Simulation summary

## rhombohedral Co1 Mn3 Si4 [R3, no. 146]
PET-OMat-S (machine-learned potential) results
frequency of the lowest Γ-point optical mode (negative values denote imaginary frequencies): 187.4 cm-1